RPBE//rev-vdW-DF2 predicts that the reaction RuCp2* + H* → Ru(Cp)* + CpH* on Ru(0001) (remark: this method puts whole depositions too far uphill) has a reaction energy at infinite separation of the adsorbed species of -1.24 eV.